DFT results

HSE12s predicts that the neutral point defect Va_{V} (next to 1 S and 5 Se) in VWS2Se2 (P1) (24-atom cell) has a D(E) averaged from about 0.4 eV below to about 0.4 eV above E_F of 0.260 states/eV per atom.
PET-OMat-S (machine-learned potential) gives the neutral point defect V_{Cd} (site 1 of 2) in Zn3CdO4 (Pm) (32-atom cell, from the pure elements) a formation energy of 4.38 eV.
r2SCAN predicts that As substituting for Sn in Ca2Pt2Sn (C2/m) (1 in 6) has a D(E) averaged from about 0.4 eV below to about 0.4 eV above E_F of 0.409 states/eV per atom.
r2SCAN predicts that the Mo2V3Nb2(10-11) surface (R-3m) (3.7 Å film) has a surface energy σ of 2.71 J m-2.
PBEsol+DMFT gives the (10-11) surface of Mn3Ga4 (R-3m) (7.1 Å film) a largest long-lived d-shell local moment in the paramagnetic state of 3.663 μ_B and a maximum instantaneous local moment of a d shell of 3.778 μ_B.
PBEsol predicts that the neutral point defect V_{Ga} in GaInCu2Pd2Hf2 (P-4m2) (32-atom cell, from the pure elements) has a formation energy of 2.89 eV.
r2SCAN predicts that the point defect Ta_{Zr} in ZrSrGeO5 (C2/c) (1 in 4) has an energy of substitution of 3.02 eV.
r2SCAN gives the neutral point defect V_{Ta} in TaSiC2 (R3m) (28-atom cell) (remark: doubtful: the average over energy may be far from the value at the Fermi level itself, and can even change the other way) a D(E) averaged from about 0.4 eV below to about 0.4 eV above E_F of 0.235 states/eV per atom.
r2SCAN predicts that the VTiHf2N4(11-20) surface (R-3m) (7.7 Å film) has a D(E) averaged from about 0.2 eV below to about 0.2 eV above E_F of 0.463 states/eV per atom, a spin polarization P close to the Fermi level of 45.74 % and a largest on-site spin moment of 1.829 μ_B.
r2SCAN gives the ZnHg2Cd2Se5(100) surface (I-4m2) (4.2 Å film) an electron affinity χ of 3.94 eV.
AM05 gives the neutral point defect V_{K} in Ag3Na2KP2 (R-3m) (32-atom cell, from the pure elements) (remark: doubtful: it includes the strain energy of another functional's geometry) a formation energy of 1.66 eV.
r2SCAN gives vanadium at the Mn position in AlB2-type manganese diboride (1 in 8) a D(E) averaged from about 0.4 eV below to about 0.4 eV above E_F of 0.229 states/eV per atom, a spin polarization P close to the Fermi level of -39.59 %, a total spin magnetic moment of the cell of 1.438 μ_B and a largest on-site spin moment of 3.098 μ_B.